DFT results

- SrRhF$_{7}$ [P$\bar{1}$, #2]: r²SCAN net spin moment 0.0 Bohr magnetons per atom
- CsScS$_{2}$ [I$\bar{4}$2d, #122]: HSE06 net spin moment 0.0 Bohr magnetons per atom
- MnMoBr$_{5}$ [C222$_{1}$, #20]: r²SCAN+U+rVV10 net spin moment 0.0 Bohr magnetons per atom
- LuIr$_{7}$ [Fm$\bar{3}$m, #225]: GGA-PBE net spin moment 0.0 Bohr magnetons per atom
- LaPd$_{2}$P$_{2}$ [I4/mmm, #139]: r²SCAN net spin moment 0.0 Bohr magnetons per atom
- orthorhombic LaFeO3 [Pnma]: r²SCAN+U net spin moment 0.0 Bohr magnetons per atom; vs measured: saturation moment per atom = 0.0088 μB (orthorhombic perovskite, single crystal, in a saturating field, weak ferromagnetic moment of canted antiferromagnet)
- CuZnMnO$_{4}$ [Imma, #74]: r²SCAN+U net spin moment 0.3 Bohr magnetons per atom
- PdAu2Cl4 [P-1]: r²SCAN+rVV10 net spin moment 0.0 Bohr magnetons per atom